Calculated properties

Ru [P63/mmc], Cu-N pair (Cu on Ru's site and interstitial N), 96-site supercell, 2.02 Å apart, sharing 2 host neighbours, N beside 5 Ru by RPBE on rescaled r2SCAN geometries (remark: not checked against measurements) → binding energy (positive if they attract) 0.266 eV
orthorhombic NiSi [Pnma], pair of substitutional As on the Si site and off-centre substitutional C on the Ni site, MnP structure, 96-atom host supercell, relaxed distance 3.09 Å, ideal site distance 2.39 Å, no common host neighbors, C with 4 Si and 1 Ni neighbors by PBEsol on rescaled r2SCAN geometries (remark: not checked against measurements; may include binding to the vacancy beside C; the interaction reaches far, so further shells and periodic images may matter) → binding energy (positive if they attract) 0.254 eV
cubic Cu [Fm-3m], substitutional-interstitial Rh-H pair (Rh on the Cu site), separated by 3.18 Å, 3 host atoms adjacent to both, 6 Cu around H, 108-site supercell by r²SCAN (remark: not checked against measurements) → binding energy (positive if they attract) -0.041 eV
Mo [Im-3m], Ta-H pair (Ta on Mo's site and interstitial H), 108-site supercell by r²SCAN (remark: not checked against measurements) → binding energy (of the most stable configuration found, positive if they attract) 0.050 eV
Al [Fm-3m], Co-O pair (Co on Al's site and interstitial O), 108-site supercell, 4.41 Å apart, sharing 1 host neighbour, O beside 4 Al by PBEsol on rescaled r2SCAN geometries (remark: not checked against measurements; too high if the lone guest has a lower state with a moment; may not be converged with the k-mesh) → binding energy (positive if they attract) 0.011 eV
cubic RuAl [Pm-3m], F-O complex (off-center substitutional F at the Ru site, interstitial O), CsCl type structure, 108-site supercell, 2.60 Å apart, sharing no host neighbours, F beside 2 Al, O beside 2 Al by PBEsol on rescaled r2SCAN geometries (remark: not checked against measurements; may include binding to the vacancy beside F) → binding energy (positive if they attract) 1.172 eV
Ir [Fm-3m], Mn-Mn pair (Mn on Ir's site), 108-site supercell, 2.73 Å apart, on lattice sites 2.72 Å apart, sharing 4 host neighbours, antiparallel moments by RPBE on rescaled r2SCAN geometries (remark: the same calculation in r2SCAN missed its lab check on indium's pairs in Cu and Ag) → binding energy (positive if they attract) -0.043 eV
one S atom on free-standing monolayer h-BN with a six-atom pore (one ring) whose 6 edge atoms are each terminated by one H by r2SCAN+rVV10 (remark: barely checked against measurements; a lower state that displaces an atom of the sheet isn't counted) → binding energy (at its deepest site, against the free atom, positive if bound) 1.09 eV, energy relative to an adatom on the pristine sheet (at its deepest site) -0.34 eV
one S atom on free-standing graphene with a six-atom hole (one ring) whose 6 rim atoms each carry one F by rev-vdW-DF2 on r2SCAN+rVV10 geometries (remark: barely checked against measurements) → binding energy (at its deepest site, against the free atom, positive if bound) 1.45 eV, energy relative to an adatom on the pristine sheet (at its deepest site) -0.61 eV